DFT results

r2SCAN gives the (110) surface of β1-NiZn (space group P4/mmm) (7.5 Å film) a mean nearest-neighbour (NN) spacing of 2.450 Å, a film thickness (nucleus to nucleus) of 5.882 Å and a minimum atomic pair distance r_min of 2.412 Å. PBEsol gives a neutral vacancy on the In sublattice in InGaAl2O6 (space group R3) (40-atom cell) a calculated largest energy gap near the Fermi level of 3.007 eV and a calculated HOMO-LUMO gap of 0.000 eV.